Calculated properties

Task: estimate the r²SCAN result for an O atom (neighbours Zn at 1.92 Å (which has 4 O), Zn at 1.95 Å (4 O), Zn at 2.05 Å (3 O), Zn at 2.05 Å (4 O); 3.59 Å from the defect) at an O vacancy holding one H (charge -1; as H on metal; the missing O was bonded to 4 Zn; nearest metals Zn at 1.9 Å, Zn at 2.0 Å, Zn at 2.1 Å, Zn at 2.2 Å and Zn at 3.4 Å) in non-crystalline Ga-Zn oxide of metal composition Ga:Zn = 1:5 (remark: not checked against measurements; a learned potential made the glass; it may ionize in a larger cell; metals trap two of the electrons, and in HSE06 such forms are almost never as stable as charge +1; without the cell's charged background, about 0.2 eV higher per unit of positive charge; with the core hole its sign may differ).
Answer: O 1s binding energy shift without final-state effects, relative to the O average in the defect-free film -0.19 eV and initial-state O 1s core-level shift (CLS) from the same atom's binding energy in the pristine structure -0.46 eV

Task: estimate the r²SCAN result for an O atom (bonded to 3 In; to 4 In without the defect; 3.29 Å from the defect) at an O vacancy (charge +2; the missing O was bonded to 2 In and 1 Zn; nearest metals In at 2.4 Å, Zn at 2.5 Å, In at 2.6 Å, In at 3.3 Å and In at 3.6 Å) in amorphous In-Ga-Zn oxide (In:Ga:Zn = 10:1:1) (remark: not checked against measurements; a learned potential made the glass; the structure isn't a minimum in HSE06; includes a lasting rearrangement of the glass; without the cell's charged background, about 0.2 eV higher per unit of positive charge; with the core hole its sign may differ).
Answer: O 1s binding energy shift without final-state effects, relative to the O average in the defect-free film 0.29 eV and initial-state O 1s core-level shift (CLS) from the same atom's binding energy in the pristine structure -0.01 eV

Task: estimate the r²SCAN result for an O atom (of a hydroxyl; neighbours Ga at 1.99 Å (which has 5 O), Ga at 2.04 Å (6 O); H at 0.984 Å; 0.98 Å from the defect) at interstitial H (charge -1; as a hydroxyl; nearest metals Zn at 2.4 Å, Ga at 2.4 Å, Ga at 2.5 Å, Ga at 2.7 Å and In at 2.9 Å) in a-In–Ga–Zn–O with cation ratio In:Ga:Zn = 3:2:1 (remark: not checked against measurements; a learned potential made the glass; metals trap two of the electrons, and in HSE06 such forms are almost never as stable as charge +1; includes a lasting rearrangement of the glass; without the cell's charged background, about 0.2 eV higher per unit of positive charge; with the core hole its sign may differ).
Answer: O 1s binding energy shift without final-state effects, relative to the O average in the defect-free film -0.13 eV and initial-state O 1s core-level shift (CLS) from the same atom's binding energy in the pristine structure -0.21 eV

Task: estimate the r²SCAN result for an O atom (bonded to 2 Ga and 2 Zn; 2.89 Å from the defect) at interstitial H (charge -1; as H on metal; nearest metals Ga at 1.5 Å, Zn at 2.2 Å, Ga at 2.7 Å, Ga at 3.0 Å and Ga at 3.3 Å) in amorphous Ga-Zn oxide (Ga:Zn = 5:1) (remark: not checked against measurements; a learned potential made the glass; usually not the lowest form at this charge; includes a lasting rearrangement of the glass; without the cell's charged background, about 0.2 eV higher per unit of positive charge; with the core hole its sign may differ).
Answer: O 1s binding energy shift without final-state effects, relative to the O average in the defect-free film -0.27 eV and initial-state O 1s core-level shift (CLS) from the same atom's binding energy in the pristine structure 0.19 eV

Q: What does r²SCAN give for an O atom (bonded to 1 Ga and 2 Zn; to 1 Ga and 3 Zn without the defect; 2.35 Å from the defect) at an O vacancy holding two H (charge 0; as two H on metals; the missing O was bonded to 2 In and 2 Zn; nearest metals In at 2.0 Å, Zn at 2.0 Å, Zn at 2.2 Å, In at 2.7 Å and Ga at 3.3 Å) in non-crystalline InGaZnO4 formed by cooling at 3 kelvin per picosecond (remark: not checked against measurements; a learned potential made the glass; with the core hole its sign may differ)?
A: The O 1s binding energy shift without final-state effects, relative to the O average in the defect-free film is -0.66 eV and the initial-state O 1s core-level shift (CLS) from the same atom's binding energy in the pristine structure is -0.05 eV.

Q: What does r²SCAN give for an O atom (bonded to 2 Ga and 1 Zn; 3.11 Å from the defect) at an O vacancy with one H 2.2 Å away (charge -1; as H on metal; the missing O was bonded to 2 Ga and 1 Zn; the metals nearest to the vacant site are Ga at 1.6 Å, Zn at 1.7 Å, Ga at 2.7 Å, Zn at 3.1 Å and Zn at 3.2 Å) in a-In–Ga–Zn–O with cation ratio In:Ga:Zn = 1:1:2 (remark: not checked against measurements; a learned potential made the glass; metals trap two of the electrons, and in HSE06 such forms are almost never as stable as charge +1; includes a lasting rearrangement of the glass; without the cell's charged background, about 0.2 eV higher per unit of positive charge; with the core hole its sign may differ)?
A: The O 1s binding energy shift without final-state effects, relative to the O average in the defect-free film is -0.01 eV and the initial-state O 1s core-level shift (CLS) from the same atom's binding energy in the pristine structure is -0.23 eV.

Task: estimate the r²SCAN result for an O atom (neighbours Ga at 1.82 Å (which has 4 O), Ga at 1.88 Å (4 O), In at 2.11 Å (5 O)) in a-In–Ga–Zn–O with cation ratio In:Ga:Zn = 1:3:2 (quenched sample no. 6, free of defects) (remark: not checked against measurements; a learned potential made the glass).
Answer: O 1s binding energy shift without final-state effects, relative to the O average in the defect-free film 0.07 eV

Q: What does r²SCAN give for an O atom (bonded to 2 In and 1 Ga; to 2 In and 2 Ga without the defect; 2.49 Å from the defect) at interstitial H (charge -1; as H on metal; nearest metals Ga at 1.6 Å, In at 2.3 Å, In at 2.9 Å, In at 3.5 Å and In at 3.6 Å) in non-crystalline In-Ga oxide of metal composition In:Ga = 2:1 (remark: not checked against measurements; a learned potential made the glass; usually not the lowest form at this charge; includes a lasting rearrangement of the glass; without the cell's charged background, about 0.2 eV higher per unit of positive charge; with the core hole its sign may differ)?
A: The O 1s binding energy shift without final-state effects, relative to the O average in the defect-free film is -0.11 eV and the initial-state O 1s core-level shift (CLS) from the same atom's binding energy in the pristine structure is -0.39 eV.